Calculated properties

Formula	System	Theory	Remark	Result
a-SiO2/a-InGaZnO4 stack	O vacancy with added H and F (charge +2; 2.9 Å into the amorphous InGaZnO4 from the interface; nearest its centre are Zn at 0.9 Å, F at 1.5 Å and O at 1.7 Å) in a stack	PBEsol on HSE06 geometries	atoms' shifts narrowly missed their lab check; one small model of the interface; includes a wider rearrangement of the stack	initial-state contribution to the defect-induced Ga 2p binding-energy shift of an atom 5.4 Å from the defect's center 0.64 eV
slab of GaN with SiO2-covered polar faces	N vacancy with added F (charge +2; 1.4 Å into the GaN from the interface at the Ga face (0001) of GaN; nearest its centre are F at 0.0 Å, Ga at 2.1 Å and Ga at 2.1 Å) in a stack	PBEsol on HSE06 geometries	atoms' shifts narrowly missed their lab check; one small model of the interface	defect-induced Ga 2p XPS binding energy shift in the initial-state approximation for the one atom of the lower-valued of 2 types located 2.1 Å from the center of the defect 1.27 eV; initial-state Ga 2p core-electron binding energy shift (ΔCEBE) induced by the defect on one atom lying 2.1 Å from its centre, the higher in value of 2 classes at that radius 1.34 eV; initial-state contribution to the defect-induced Ga 2p binding-energy shift of an atom 2.3 Å from the defect's center 1.58 eV; initial-state contribution to the defect-induced Ga 2p binding-energy shift of an atom 2.8 Å from the defect's center 1.30 eV; initial-state contribution to the defect-induced O 1s binding-energy shift of an atom 2.9 Å from the defect's center 1.36 eV; initial-state contribution to the defect-induced O 1s binding-energy shift of an atom 3.0 Å from the defect's center 1.36 eV